Simulation summary

At the r2SCAN level, YCoRu (Imma) shows an average volume per atom of 17 Å³/atom.